Calculated properties

compound; symmetry; functional; result
BrCrS4Sb2; #12; r2SCAN+rVV10; "in-plane effective electron mass m*e,∥ 1.3 m₀; electron DOS effective mass 2.3 m₀; Nc at 300 K 9e+19 per cm³; ΔE to next CB (same spin) 0.23 eV; hole mass 0.84 m₀; effective mass of holes within the layers 0.64 m₀"
LiPuBr4; P2/m; r2SCAN+rVV10; Pu spin moment magnitude (with SOC) 4.60 μ_B